Simulation summary

Experimentally, CuSCN (phase not stated) has a density of 2843 kg/m³ (298 K). At the r²SCAN level, β-CuSCN [P6₃mc, hexagonal] shows a density of 2.98 g/cm³, an energy above competing phases of 282 meV/atom and a cohesive energy of 4.68 eV/atom.
According to PBEsol, M-fergusonite PrNbO₄ has a density of 6.16 g/cm³.
According to r²SCAN, W2IrB2 [Immm] has a density of 17.09 g/cm³, a cohesive energy of 7.41 eV/atom and a states at Fermi level of 0.36 per eV per atom.
According to r²SCAN+rVV10, Ag2PbSnS4 [I222] has a density of 5.98 g/cm³ and a cohesive energy of 3.54 eV/atom.
According to r²SCAN, Na2NbF6 [P42/mnm] has a density of 3.27 g/cm³, an energy above competing phases of 8 meV/atom and a cohesive energy of 4.75 eV/atom.
At the r²SCAN level, cubic Li₂Eu₂Be₃F₁₂ [P2₁3, cubic] shows a density of 4.45 g/cm³, an energy above competing phases of 104 meV/atom and a cohesive energy of 5.10 eV/atom.
At the r²SCAN level, hexagonal YTa₄Fe₈ [P6/mmm, hexagonal] shows a density of 11.03 g/cm³, an energy above competing phases of 28 meV/atom, a cohesive energy of 5.68 eV/atom and a states at Fermi level of 0.62 per eV per atom.
At the PBE level, hexagonal TiMn₆Ga₂Ge₄ [P6/mmm, hexagonal] shows a density of 7.35 g/cm³, an energy above competing phases of 18 meV/atom, a cohesive energy of 3.97 eV/atom and a states at Fermi level of 0.50 per eV per atom.
At the r²SCAN level, hexagonal EuPt₂ [P6₃/mmc, hexagonal] shows a density of 15.41 g/cm³, an energy above competing phases of 67 meV/atom, a cohesive energy of 5.51 eV/atom and a states at Fermi level of 0.87 per eV per atom.
According to r²SCAN+rVV10, orthorhombic RhOCl [Pmmn, orthorhombic] has a density of 5.31 g/cm³, an energy above competing phases of 86 meV/atom and a cohesive energy of 4.18 eV/atom.
At the PBE level, monoclinic CrO₂Cl₂ [P2₁, monoclinic] shows a density of 1.72 g/cm³, an energy above competing phases of -63 meV/atom and a cohesive energy of 3.93 eV/atom.
At the r²SCAN+rVV10 level, tetragonal Cs₃Li₂Tl₃Br₁₂ [P4̄m2, tetragonal] shows a density of 5.16 g/cm³, an energy above competing phases of 25 meV/atom and a cohesive energy of 2.84 eV/atom.
According to r²SCAN, monoclinic RhIrSi₂ [P2₁/m, monoclinic] (NSP calculation) has a density of 10.52 g/cm³, a cohesive energy of 6.27 eV/atom and a states at Fermi level of 0.345 per eV per atom.
According to r²SCAN+U, Li2CoCrO4 [R-3m] has a density of 4.66 g/cm³ and an energy above competing phases of 32 meV/atom.
At the r²SCAN level, RbP3O8 [P1] shows a density of 2.22 g/cm³, an energy above competing phases of 16 meV/atom and a cohesive energy of 5.04 eV/atom.
Experiment gives InS (Pnnm) a density of 5.18 g/cm³. According to r²SCAN, orthorhombic InS [Pnnm, orthorhombic] has a density of 4.91 g/cm³, an energy above competing phases of -37 meV/atom and a cohesive energy of 3.38 eV/atom.